We ran HISS on V_Ga decorated with H near the a-Al₂O₃/a-InGaZnO₄ interface (2.2 Å into the a-InGaZnO₄ from interface 1) (remark: one site in one model; the passivant doesn't stay bonded at the defect; includes a wider rearrangement of the stack; an unsure charge correction; its depth differs with its charge; the same calculation in HSE06 missed its lab check) and found that its E_t − E_v (+4/+2), a-InGaZnO₄ is 1.61 eV and its E_t − E_v (0/-2), a-InGaZnO₄ is 2.35 eV. We ran TASK on near-interfacial V_O in an amorphous SiO₂/InGaZnO₄ bilayer, both layers amorphous (2.2 Å into the a-InGaZnO₄ from interface 2) (remark: one site in one model; a metastable level in HSE06; the same calculation in HSE06 missed its lab check) and found that its E_t − E_v (+1/0), a-InGaZnO₄ is 1.37 eV.